Simulation summary

Nb<sub>8</sub>Mn intermetallic [I4/mmm] by PBEsol → lowest optical phonon at the zone centre (negative if imaginary) 100.4 cm⁻¹
CaSrNaKI<sub>6</sub> [R3] by MACE-MPA-0 (machine-learned potential) → lowest optical phonon at the zone centre (negative if imaginary) 27.67 cm⁻¹
CIN [Pmmn], pressure: 1.5 GPa by PBEsol+D3(BJ) → lowest optical phonon at the zone centre (negative if imaginary) 65.62 cm⁻¹
Ir<sub>3</sub>Zn<sub>4</sub> intermetallic [R-3m] by HSE06 → lowest optical phonon at the zone centre (negative if imaginary) 71.01 cm⁻¹
C<sub>6</sub>H<sub>16</sub>Al<sub>2</sub>Cl<sub>4</sub>N<sub>2</sub> [P-1], pressure: 0.5 GPa by r²SCAN+D3(BJ) → lowest optical phonon at the zone centre (negative if imaginary) 49.18 cm⁻¹
PtCo4Ni3 [Pmm2] by SevenNet-0 (machine-learned potential) → lowest optical phonon at the zone centre (negative if imaginary) 50.58 cm⁻¹
Sc<sub>2</sub>RhCoGa<sub>4</sub> intermetallic [Amm2] by MACE-MPA-0 (machine-learned potential) → lowest optical phonon at the zone centre (negative if imaginary) 83.91 cm⁻¹
TiCaGe<sub>2</sub>O<sub>7</sub> [C2] by MACE-MPA-0 (machine-learned potential) → lowest optical phonon at the zone centre (negative if imaginary) 17.73 cm⁻¹